Simulation summary

MACE-MPA-0 (machine-learned potential) predicts that neutral O$_\text{i}$ in Ta$_2$N (ditantalum nitride) [P$\bar{3}$1m, trigonal] (27-atom cell, Ta-rich) has an E$_{form}$ of -2.3 eV.